Compound & Space group & Case & Theory & Remark & Result \\
\hline
zinc-blende GaAs & F-43m & As on Ga's site next to Zn on Ga's site, charge -1, atom: As with 3 Ga at 2.42 to 2.43 Å and 1 Zn at 2.43 Å, 2.4 Å from the defect & DFT (r2SCAN) & - & As Bader charge q (ground state) -0.67 e; Bader charge difference Δq of As (defective minus pristine crystal) 0.00 e \\
bare In0.5Ga0.5As (110) substrate & - & surface As atom (bonded to Ga, and to O and Ru of the adsorbate; 1.5 Å above the adsorbate-free surface's top heavy atom) beside intact adsorbed RuO4, 0.69 nm⁻² coverage & r2SCAN on r2SCAN+rVV10 geometries & the alloy is an ordered stand-in; a bond of the surface opens; less sure, as electrons probably drifted into a level that the hole pulls down & QTAIM charge of As in the presence of the core hole, including the hole's charge 0.26 e \\